CuZn (R-3m, #166), (10-10)-oriented surface, 4.5 Å film
functional: WC
remark: doubtful
density of states within about 0.2 eV of the Fermi level: 0.361 states/eV per atom